Computed values

Q: What does r2SCAN+rVV10 give for P63/mcm Y5Si3(0001) on P-6m2 TaN(10-10)?
A: The work per unit area to separate the interface into two free surfaces is 1.88 J/m2, the shortest nearest-neighbour distance across the interface is 2.24 Å and the work function of Y5Si3 minus that of TaN is -3.10 eV.

Q: What does r²SCAN give for the beryllium–Ga2AsP(001) interface?
A: The specific interface energy γi is 1.60 J/m2.

Q: What does r2SCAN+rVV10 with HSE06 band edges give for the titanium nitride (110)/monolayer platinum disulfide contact (remark: the sheet didn't stay whole; this method failed a lab check: a barrier's change between two contacts, against spectra)?
A: The barrier height ΦBn is 1.12 eV and the barrier height ΦBp is 1.53 eV.

Task: estimate the r2SCAN+rVV10 result for cuprite cuprous oxide (110) on silicon carbide (110) (F-43m).
Answer: work per unit area to separate the interface into two free surfaces 2.68 J/m2, shortest nearest-neighbour distance across the interface 1.70 Å and interface dipole -0.778 eV

Q: What does r2SCAN+rVV10 give for C49 zirconium disilicide (010) on monoclinic vanadium pentoxide (001) (remark: this method failed a lab check: work of separation)?
A: The work per unit area to separate the interface into two free surfaces is 2.91 J/m2.

Q: What does r2SCAN+rVV10 give for the 2D heterostructure W0.25Mo0.75Te2/zirconium nitride chloride?
A: The interlayer adhesion energy is 14.0 meV/Å^2, the interlayer distance is 3.59 Å and the interface dipole is 0.106 eV.

Q: What does r2SCAN+rVV10 with HSE06 band edges give for the PuBr3-type dysprosium chloride (021)/orthorhombic tantalum(V) nitride (001) interface, fit 2 (remark: 4f levels left out)?
A: The valence-band edge of DyCl3 above that of Ta3N5 is -2.41 eV and the conduction-band edge of DyCl3 above that of Ta3N5 is 0.144 eV.

Q: What does r2SCAN+rVV10 give for fcc palladium(100) on cubic lutetium oxide (110), fit 2 (remark: this method failed a lab check: work of separation)?
A: The work per unit area to separate the interface into two free surfaces is 1.53 J/m2.